Computed values

crystal; case; method; remark; log₁₀ of the surface reaction rate constant k (s⁻¹) from the adsorbed state at 25 °C; log₁₀ of the surface reaction rate constant k (s⁻¹) from the adsorbed state at 250 °C; log₁₀ of the surface reaction rate constant k (s⁻¹) from the adsorbed state at 600 °C
α-cristobalite SiO2(101) surface with a coverage of 4.9 Cl/nm²; "etch step (*O)2SiCl2 + HCl(g) + H2O(g) → (*O)SiCl3 + *OH + H2O(g) (HCl breaking the Si-O back bond, with H2O as the proton's relay; once the site has reacted with 1 HCl), lateral cell size: 1.63 nm²"; transition-state theory on r²SCAN+rVV10; this method missed its lab check on barriers; -16.2; -5.2; 0.5